formula; space group; functional; result; experimental value
orthorhombic ZrSi; No. 65; r2SCAN; "density 5.20 g/cm³; energy above competing phases 317 meV/atom; cohesive energy 5.84 eV/atom; states at Fermi level 0.43 per eV per atom"; ZrSi (phase not stated): density 5.5 g/cm³
rhombohedral KTlLa₂Se₄; No. 166; r2SCAN+rVV10; "density 5.47 g/cm³; energy above competing phases 0 meV/atom; cohesive energy 4.69 eV/atom"; -
monoclinic Y₂ScIrS₆; No. 14; r2SCAN; "density 5.07 g/cm³; energy above competing phases 72 meV/atom; cohesive energy 5.52 eV/atom"; -
rhombohedral Hf₇Al₂C₅; No. 166; r2SCAN; "density 10.88 g/cm³; energy above competing phases 2 meV/atom; cohesive energy 7.34 eV/atom; states at Fermi level 0.18 per eV per atom"; -
tetragonal CsSrRu₂Rh₂As₄; No. 115; r2SCAN; "density 6.93 g/cm³; energy above competing phases -4 meV/atom; cohesive energy 4.51 eV/atom; states at Fermi level 0.19 per eV per atom"; -
orthorhombic Sc₂HfC₃; No. 71; r2SCAN; "density 6.65 g/cm³; energy above competing phases 188 meV/atom; cohesive energy 6.78 eV/atom; states at Fermi level 0.48 per eV per atom"; -
orthorhombic RbAlTaO₃F₃; No. 46; r2SCAN; "density 5.12 g/cm³; energy above competing phases 8 meV/atom; cohesive energy 5.95 eV/atom"; -
rhombohedral WP₈O₁₄; No. 166; r2SCAN; "density 3.57 g/cm³; energy above competing phases 26 meV/atom; cohesive energy 5.09 eV/atom"; -
tetragonal Cd₄S₃Cl₂; No. 119; r2SCAN+rVV10; "density 4.42 g/cm³; cohesive energy 2.85 eV/atom"; -
triclinic LiC₃₂O₄N₂H₃₃; No. 1; r2SCAN+D4; "density 1.41 g/cm³; energy above competing phases 191 meV/atom"; -
tetragonal Sr₈SiTe₅Br₂; No. 139; r2SCAN+rVV10; "density 4.45 g/cm³; energy above competing phases 33 meV/atom; cohesive energy 4.03 eV/atom"; -
tetragonal Gd₃IrTe₂; No. 139; r2SCAN+rVV10; "density 9.06 g/cm³; cohesive energy 5.53 eV/atom; states at Fermi level 0.519 per eV per atom"; -
CoSb3; Pnnm; r2SCAN; "density 7.67 g/cm³; energy above competing phases 191 meV/atom; cohesive energy 3.04 eV/atom; states at Fermi level 0.57 per eV per atom"; CoSb3 (skutterudite, Im-3): density 7.64 g/cm³ (298 K, X-ray density)
trigonal Be₂₄C₉N₄; No. 164; r2SCAN; "density 2.50 g/cm³; energy above competing phases 65 meV/atom; cohesive energy 5.29 eV/atom; states at Fermi level 0.03 per eV per atom"; -
tetragonal AlTaO₄; No. 88; r2SCAN; "density 7.86 g/cm³; energy above competing phases 58 meV/atom; cohesive energy 6.97 eV/atom"; AlTaO4 (alumotantite, Pbcn): density 7.47 g/cm³
trigonal MoSbAsTe₂; No. 156; HSE06+D3; "density 7.53 g/cm³; energy above competing phases 164 meV/atom"; -
hexagonal NiZn₂; No. 194; r2SCAN; "density 8.45 g/cm³; cohesive energy 2.65 eV/atom; states at Fermi level 0.451 per eV per atom"; -
tetragonal NiRh₂Pt₂; No. 139; r2SCAN; "density 15.76 g/cm³; energy above competing phases 10 meV/atom; cohesive energy 5.44 eV/atom; states at Fermi level 1.12 per eV per atom"; -
ErRh4B4; Ccce; r2SCAN; "density 9.98 g/cm³; energy above competing phases 15 meV/atom; states at Fermi level 0.41 per eV per atom"; -
NiSc7S6; R-3; r2SCAN; "density 3.76 g/cm³; energy above competing phases 8 meV/atom; cohesive energy 5.49 eV/atom; states at Fermi level 0.31 per eV per atom"; -
orthorhombic ordered CoSe₀.₅S₁.₅; No. 19; r2SCAN; "density 5.40 g/cm³; energy above competing phases 36 meV/atom; cohesive energy 3.87 eV/atom; states at Fermi level 0.28 per eV per atom"; -
monoclinic La₂Cu(SeO₃)₄; No. 14; r2SCAN+U+rVV10; "density 4.82 g/cm³; energy above competing phases -13 meV/atom"; -
Ti4Hg2AlN2; R3m; r2SCAN; "density 8.28 g/cm³; energy above competing phases 25 meV/atom; cohesive energy 4.70 eV/atom; states at Fermi level 0.34 per eV per atom"; -
In8As7NS32; P-4; r2SCAN+rVV10; "density 3.47 g/cm³; energy above competing phases 157 meV/atom; cohesive energy 3.27 eV/atom"; -